DFT results

r2SCAN meta-GGA predicts that ThCoSi$_{3}$ (I4mm, tetragonal) has an energy of formation of -0.64 eV per atom.

r2SCAN meta-GGA gives LiGa$_{2}$Al$_{2}$ (Cmmm, orthorhombic) an energy of formation of -0.10 eV per atom.

r2SCAN meta-GGA predicts that ZnSc$_{2}$Se$_{4}$ (Pnma, orthorhombic) has an energy of formation of -1.61 eV per atom.

r2SCAN meta-GGA predicts that NaSbO2 (Cc) has an energy of formation of -1.49 eV per atom.

r2SCAN+rVV10 predicts that Hg$_{2}$Ta$_{3}$S$_{6}$ (Amm2, orthorhombic) has an energy of formation of -0.97 eV per atom.

r2SCAN meta-GGA predicts that SnSi$_{2}$N$_{4}$ (Fd$\bar{3}$m, cubic) has an energy of formation of -0.64 eV per atom.

r2SCAN meta-GGA gives TlAg$_{2}$S$_{2}$ (I4/mmm, tetragonal) an energy of formation of -0.12 eV per atom.

r2SCAN+rVV10 predicts that Ba$_{2}$YPaO$_{6}$ (Fm$\bar{3}$m, cubic) has an energy of formation of -3.66 eV per atom.

r2SCAN+rVV10 predicts that Sn$_{2}$SBr$_{2}$ (P$\bar{3}$m1, trigonal) has an energy of formation of -0.62 eV per atom.

r2SCAN meta-GGA gives KFeSe$_{2}$ (I$\bar{4}$2d, tetragonal) an energy of formation of -0.86 eV per atom.

r2SCAN meta-GGA gives SrPtF$_{6}$ (R$\bar{3}$, rhombohedral) an energy of formation of -2.63 eV per atom.

r2SCAN meta-GGA predicts that PbHfO$_{3}$ (P4mm, tetragonal) has an energy of formation of -2.75 eV per atom.

As measured, TiC (NaCl type, Fm-3m) has a formation enthalpy of -185 kJ/mol (298 K). r2SCAN meta-GGA predicts that TiC (P6$_{3}$/mmc, hexagonal) has an energy of formation of -0.83 eV per atom.

r2SCAN+U gives Li$_{2}$CrF$_{6}$ (P4$_{2}$/mnm, tetragonal) an energy of formation of -2.95 eV per atom.

r2SCAN+rVV10 gives Na$_{2}$SnBi (P4/mmm, tetragonal) an energy of formation of -0.30 eV per atom.

GGA-PBEsol predicts that ScI2 (P-3m1) has an energy of formation of -1.17 eV per atom.